{"formula": "Mg2ZnO3 (magnesium zinc oxide)", "sg": "P-3m1", "case": "(0001) biaxial strain ε = +1.2% (a {111} plane of the underlying cubic structure)", "xc": "LDA", "cell parameter a [Å]": 2.998, "c [Å]": 7.174}
{"formula": "BSb", "case": "Ge dopant on a B site in a sheet, on 1 of 16 sublattice sites", "xc": "PBE", "cell parameter a [Å]": 3.747, "thickness between the outermost atoms [Å]": 1.658, "average nearest-neighbor distance at the 3-coordinate dopant site [Å]": 2.678, "relative variation of the area per atom [%]": 0.531}
{"formula": "NiSi2 (nickel silicide)", "sg": "Fm-3m", "xc": "LDA", "cell parameter a [Å]": 5.362, "density ρ [g/cm³]": 4.948, "average nearest-neighbour interatomic distance [Å]": 2.322, "minimum distance between any two atoms [Å]": 2.322, "measured": "a = 5.406 Å (cubic), density 4.83 g/cm³"}
{"formula": "TiHf2Se4Te2", "sg": "P3m1", "case": "Br dopant on a Te site (next to 3 Hf), 12.5% Br doping", "xc": "r²SCAN+D3(BJ)", "cell parameter a [Å]": 3.738, "c [Å]": 19.09, "average nearest-neighbor distance at the 3-coordinate dopant site [Å]": 2.763, "relative change in mean atomic volume [%]": -0.852}